crystal	system	method	remark	P_ionic from formal oxidation states [μC/cm2]
a (111) superlattice of perovskite SrTiO3 and BaTiO3	1 and 3 cation planes in turn, stress-free, space group R3m, pseudocubic axes a ≤ b ≤ c	DFT (PBEsol)	not checked against measurements; the cell is polar, so this may be a frozen ferroelectric's response; omits the quantum motion that keeps real SrTiO3 non-polar	20.9
TiO2 (rutile phase, 8-f.u. supercell, 1 Ti replaced with Si)	(101) film clamped to the lattice of SnO2, space group P1, the ideal rutile cell's axes	DFT-LDA	not checked against measurements; the cell is polar, so this may be a frozen ferroelectric's response; undoped rutile TiO2 comes out much too soft; includes local shifts around the defects	4.2